Simulation summary

Calculations on the tetragonal (P42/nmc) phase of Hf0.5Zr0.5O2 doped with Sr on 3.12% of cation sites, with 1.56% of the O sites vacant for charge compensation (polar-phase (001) in-plane lattice, ε∥ = +1%, this phase in its lowest-energy epitaxial orientation, single quasirandom Zr16Hf15SrO63 supercell) with r²SCAN+rVV10 (remark: the tetragonal cell is distorted, and is tetragonal only on average) yield an effective coordination number of Sr of 6.8, a mean bond length of Sr of 2.469 Å, an effective coordination number of Hf of 6.2, a mean bond length of Hf of 2.116 Å, an effective coordination number of Zr of 6.4 and a mean bond length of Zr of 2.140 Å. Calculations on single Mn atom on freestanding 1T-HfSe2 monolayer with two Se vacancies at nearest sites on opposite faces with RPBE on r²SCAN+rVV10 geometries (remark: the same calculation in r2SCAN+rVV10 missed its lab check; the empty opening is metastable) yield a binding energy (at its deepest site, against the free atom, positive if bound) of 2.38 eV and an energy relative to an adatom on the pristine sheet (at its deepest site) of -0.57 eV. Calculations on an additional silver atom in the amorphous Ta50N32O18 matrix (initially placed in the largest voids and relaxed, averaged over sites) with RPBE on r²SCAN geometries (remark: the same calculation in r2SCAN missed its lab check; a learned potential made the glass; other atoms move most in some hops; the glass settled further at some sites; single hops understate the barrier to diffusion) yield a barrier of the easiest single hop of 0.97 eV and a solution energy at the easiest hop's saddle (against bulk Ag) of 3.19 eV. With DFT-r2SCAN, we obtain for interstitial O atom in the vicinity of the a-HfO2/a-In3GaZn2O8 interface (distance to interface 1 = 5.9 Å, in a-HfO2, local coordination 2 Hf + 1 O at q = +2, 3 Hf at q = -2) (remark: one site in one model; one charge is only metastable; the same calculation in HSE06 missed its lab check) a transition level above valence band of amorphous In3GaZn2O8 (+1/0) of -2.19 eV. Calculations on the reaction Si2H6* + Br* → SiH3SiH2* + HBr* on Si-terminated tetragonal WSi2(112) with rev-vdW-DF2 (remark: a lower path, on which other bonds change too, may exist) yield a Si-H distance in the transition state (breaking bond) of 1.80 Å, a H-Br distance in the transition state (forming bond) of 1.86 Å, a magnitude of the transition state's imaginary frequency (rigid slab) of 653 cm-1, a net Bader charge on the adsorbate in the transition state of -0.34 e and a zero-point correction to the forward barrier of -0.09 eV. With DFT-r2SCAN, we obtain for N_O in low-density a-InGaZnO4 (4.75 g/cm³) (remark: a learned potential made the glass; not checked against measurements, and a related check on crystals missed; the sites that gave a value needn't be typical) a standard deviation over sites of the reaction energy of filling the O vacancy (from ½N2, charge +2 when empty and -1 when filled, Fermi level at the conduction band minimum) of 0.60 eV. With r²SCAN+rVV10, we obtain for MgO in the rock-salt structure with Be occupying 3 of the 16 Mg sites in the cell (minimum-energy configuration among those sampled, fully optimized, Cm symmetry, a ≤ b ≤ c in pseudocubic notation) (remark: not checked against measurements; includes local shifts around the defects) a mean polar displacement of Mg along a of 0.024 Å, a mean polar displacement of Mg along b of 0.057 Å, a mean polar displacement of Mg along c of 0.057 Å and an ionic polarization from formal charges of 32.0 μC/cm². Calculations on the gas-phase reaction MoOF4 + SiCl(OSiH3)3 → Mo(OSi(OSiH3)3)ClF4 (second reactant: a molecular model of a chloride; surface modeled: silica) with r²SCAN-D4//ωB97X-D3(BJ) (remark: not checked against measurements) yield an activation enthalpy at 298 K (from separated reactants, singlet path) of 95.8 kJ/mol. Calculations on gaseous RhCp(CO)(py) (name: carbonyl(cyclopentadienyl)(pyridine)rhodium) with ωB97X-D3(BJ) yield a zero-point energy of 5.030 eV. With r²SCAN + dilute-defect thermodynamics, we obtain for HfAl (Cmcm) (0.2 at.% excess Hf) (remark: this method missed its lab check on diffusion in compounds) an effective activation energy at 300 °C of diffusion by the Al vacancy, formation plus migration (along c) of 2.65 eV, an effective activation energy at 300 °C of diffusion by the Hf vacancy, formation plus migration (along c) of 5.51 eV, an effective activation energy at 300 °C of diffusion by the Hf antisite-vacancy pair, formation plus migration (along c) of 2.32 eV, an effective activation energy at 300 °C of diffusion by the Al interstitial, formation plus migration (along c) of 5.47 eV and an effective activation energy at 300 °C of diffusion by the Hf interstitial, formation plus migration (along c) of 4.77 eV. With r²SCAN on r²SCAN+rVV10 geometries, we obtain for the reaction B-O + H2O → B-OH + H-O of one molecule with one B-O bond in borophosphosilicate glass with three B and two P to 14 Si (modelled as Si28B6P4O75) (at one 1.36 Å bond picked for a low transition state, with the attacked B bonded to 3 O, and the leaving O to 1 B and 1 Si at an angle of 160° to the bond) (remark: barely checked against measurements; the glass is a bond-switching model; probably about 0.2 eV too low, to judge by coupled cluster on molecules) a transition-state energy (relative to the free gas and the empty glass) of 0.46 eV and an activation barrier (from the molecule's lowest state beside the bond) of 0.83 eV. Calculations on the gas-phase insertion MoH2Cp2 + SiF2 → MoH(SiHF2)Cp2 with ωB97X-D3(BJ) yield a reaction entropy at 298 K and 1 bar of -170.6 J/(mol K) and a zero-point contribution to the reaction enthalpy of 10.2 kJ/mol. With r²SCAN ΔSCF on r²SCAN+rVV10 geometries, we obtain for a surface Ti atom (bonded to 3 O, and to O and 2 Cl of the adsorbate; 1.1 Å above the adsorbate-free surface's top heavy atom) beside intact adsorbed MoOCl4 on fully oxygen-covered TiN(111), with the O adatoms extending the N sublattice and a third of them carrying H (surface concentration Γ = 1.08 nm⁻²) (remark: its lab check passed, but had no case like this; an idealized termination; a bond of the surface opens) an initial-state part of the Ti 2p3/2 shift (relative to the substrate's own line) of 0.29 eV. Calculations on the reaction Al(N(CH3)2)2(Me-amd)* → Al(N(CH3)2)(Me-amd)* + N(CH3)2* on Al-terminated θ-CuAl2(001) (Me-amd: N,N'-dimethylacetamidinate) with r²SCAN+rVV10//rev-vdW-DF2 (remark: this method puts whole depositions too far uphill) yield a reaction energy (each species adsorbed separately) of 0.06 eV. With rev-vdW-DF2, we obtain for the reaction CH3N* → CH3* + N* on N-terminated ε-TaN(10-11) (remark: this method missed its lab check) an activation barrier from the adsorbed reactant of 1.53 eV. Calculations on the gas-phase dissociation SnCl3(NMe2)⁺ → SnCl2(NMe2)⁺ + Cl with ωB97M-V//ωB97X-D3(BJ) (remark: not checked against measurements) yield a dissociation energy at 0 K of 3.01 eV. With DD-PBE0, we obtain for oxygen vacancy in amorphous In–Ga–Zn–O (In:Ga:Zn = 3:1:1) (N = 168 atoms, sample 5, EF − E_CBM = 0, with respect to ½O2) (remark: a learned potential made the glass; not checked against measurements) a formation energy at the most stable site (charge +2) of 2.87 eV and a formation energy at the most stable site (charge 0) of 2.41 eV. Calculations on the reaction CH2N* → CH2* + N* on Co(0001) with r²SCAN+rVV10//rev-vdW-DF2 (remark: the same calculation in rev-vdW-DF2 missed its lab check) yield an activation barrier from the adsorbed reactant of 1.55 eV. With DFT-r2SCAN, we obtain for an O_3≡Si• defect near the SiO2/Si(001) interface (model 3) (3.6 Å into the amorphous SiO2 from interface 2, total charge 0, reaction: Si-H + HF → Si-F + H2) (remark: one path at one site in one model; not checked against measurements) a reaction energy (final less initial state) of -0.95 eV. With rev-vdW-DF2, we obtain for adsorbed AlHCl2 on Al/Sc-terminated Al3Sc(111) a zero-point energy change on adsorption of 0.03 eV, a net Bader charge on the adsorbate of -0.64 e, a work function change on adsorption (one adsorbate per 1.16 nm²) of 0.67 eV and a highest harmonic wavenumber of the adsorbate of 1501 cm-1. Calculations on an O atom (bonded to 3 In; 3.62 Å from the defect) at an O vacancy (charge 0; the missing O was bonded to 4 In; nearest metals In at 1.6 Å, In at 1.8 Å, In at 2.2 Å, In at 2.5 Å and In at 3.6 Å) in In2O3 in the amorphous state with LAK on r²SCAN geometries (remark: such values missed their lab check; a learned potential made the glass) yield a quadrupole coupling C_Q of ¹⁷O of 4.33 MHz. With DFT-r2SCAN, we obtain for F_O in amorphous In-Ga oxide (In:Ga = 2:1) (in place of an O atom that had two Ga neighbors at 1.92 and 1.94 Å and one In neighbor at 2.06 Å) (remark: a learned potential made the glass; not checked against measurements; one site in one model; includes a lasting rearrangement of the glass) a reaction energy of filling the O vacancy (negative if favourable) (from ½F2, charge 0 when empty and +1 when filled, Fermi level at the conduction band minimum) of -4.97 eV and a reaction energy of filling the O vacancy (negative if favourable) (from ½F2, charge +2 when empty and +1 when filled, Fermi level at the conduction band minimum) of -3.51 eV. Calculations on Al(N(CH3)2)I bound to the Al termination of Al3Ti(110) with rev-vdW-DF2 yield a shortest bond from adsorbate Al to surface Ti of 2.60 Å, a shortest bond from adsorbate Al to surface Al of 2.76 Å, a shortest bond from adsorbate N to surface Al of 2.05 Å, a Al-N bond length within the adsorbate of 1.96 Å, a C-N bond length within the adsorbate of 1.48 Å and a Al-I bond length within the adsorbate of 2.60 Å. Calculations on one Ru-for-Si substitution 2.5 Å deep in tetragonal MoSi2(112) with Si termination with RPBE on rescaled rev-vdW-DF2 geometries (remark: the same calculation in rev-vdW-DF2 missed its lab check on pure metals) yield a substitution energy (Ru taken from solid Ru, Si returned to solid Si) of 1.97 eV and a segregation energy (from the like site 4.4 Å deep, negative if this site is favored) of -0.45 eV. Calculations on a substitutional Au impurity at the Si site (AuSi) in low quartz (SiO2) (total magnetic moment 1 μB for q = -2 and 0 μB for q = -3, metastable configuration at q = -2) with HISS (remark: an unsure charge correction) yield a mass-weighted displacement ΔQ between the charge states (-2/-3) of 15.69 amu^½ Å and a largest displacement of an atom between the charge states (-2/-3) of 1.28 Å. Calculations on the reaction AlMe2(OiPr) → AlMe(OiPr)* + Me* (AlMe2(OiPr) = isopropoxodimethylaluminium) at a full inhibitor layer of acetic acid (bound by AcOH → C2H3O2* + ½ H2; 6.7 per nm²) on pristine Cu(111) (supercell area 1.48 nm², p_gas = 10 Pa) with transition-state theory on optB88-vdW//r²SCAN+rVV10 (remark: not checked against measurements; a higher saddle may lie on the way; an unconfirmed saddle; the inhibitors move aside, over an unknown barrier; with estimated vibrations) yield a log10 of the net rate per site in s⁻¹, ignoring competing reactions (150 °C) of -8.0, a log10 of the net rate per site in s⁻¹, ignoring competing reactions (250 °C) of -6.8 and a log10 of the net rate per site in s⁻¹, ignoring competing reactions (350 °C) of -6.0. Calculations on the gas-phase dissociative electron attachment e⁻ + PtMe2(cod) → PtMe(cod) + CH3⁻ (cod: 1,5-cyclooctadiene) with r²SCAN-D4//ωB97X-D3(BJ) (remark: not checked against measurements) yield a thermochemical threshold energy at 0 K of 3.00 eV. With r²SCAN+rVV10, we obtain for the reaction SiH3Cl → SiH3* + Cl* on bare Si0.5Ge0.5(100), with buckled dimers (p(2×2)) (1.22 nm² cell) (remark: not checked against measurements; one random arrangement of the alloy) a reaction energy (from the separated reactants to the adsorbed products) of -1.66 eV. With r²SCAN+rVV10, we obtain for a surface Ti atom (bonded to 5 O; 0.1 Å below the surface's top heavy atom; one of 8 alike) of bare tetragonal SrTiO3(001), TiO2-ended (remark: the real surface's full reconstruction is left out) a shortest bond length Ti-O of 1.85 Å and a longest bond length Ti-O of 2.05 Å. With rev-vdW-DF2, we obtain for CH2 adsorbed on Mo/N-terminated β-Mo2N(001) a shortest bond from adsorbate C to surface Mo of 2.27 Å, a shortest bond from adsorbate H to surface Mo of 1.98 Å and a longest C-H bond length within the adsorbate of 1.20 Å. Calculations on the Ge(GeH3)F2-GeH3 + F⁻ reaction in water (Ge-Ge cleavage, Ge cluster model) (associative pathway, 3 additional explicit waters, etchant concentration 1 mol/L) with ωB97M-V/SMD//B3LYP-D4 (remark: this method missed its lab check) yield a Gibbs energy of the fourth transition state relative to the separated reactants (H transfer, 25 °C) of 114.2 kJ/mol and a Gibbs energy of the product complex relative to the separated reactants (25 °C) of -10.7 kJ/mol. With RPBE//rev-vdW-DF2, we obtain for the reaction AlCl2I* → AlClI* + Cl* on Al/Ni-terminated NiAl(110) an energy of the transition state relative to the gas-phase reactant of -0.33 eV.